Compound & Symmetry & Case & Theory & Remark & Result \\
\hline
4H-SiC & - & O_C–N_C pair, on the hexagonal site of C and the hexagonal site of C, net spin 1 μB at charge +2 and 0 μB at charge +1, in a metastable form at charge +1 & DFT (r2SCAN) & the pair isn't bound at some charges; such values missed their lab check & relaxation energy (charge +2, from the geometry of charge +1) 1.11 eV; Huang Rhys factor (charge +2, from the geometry of charge +1) 28; effective phonon energy (charge +2, along the +2/+1 configuration coordinate) 37 meV; relaxation energy (charge +1, from the geometry of charge +2) 0.57 eV; Huang Rhys factor (charge +1, from the geometry of charge +2) 14; effective phonon energy (charge +1, along the +2/+1 configuration coordinate) 35 meV \\
diamond cubic Si & Fd-3m & Pt on Si's site next to S on Si's site, net spin 1 μB at charge -1 and 0 μB at charge -2, in a metastable form at charge -1 & DD-r2SCAN & it has rearranged away from the named sites; one charge is never the lowest (negative U); from an extrapolated curve; such values missed their lab check & relaxation energy (charge -1, from the geometry of charge -2) 0.10 eV; Huang Rhys factor (charge -1, from the geometry of charge -2) 11 \\